First-principles data

Calculations on B₂SSbZr₄ in P6̄m2, no. 187 with SevenNet-l3i5 (machine-learned potential) yield a bulk modulus of 131 GPa. Calculations on ordered Zr₀.₅Ti₀.₅C in P3̄m1, no. 164 with PET-OMat-S (machine-learned potential) yield a bulk modulus of 226 GPa.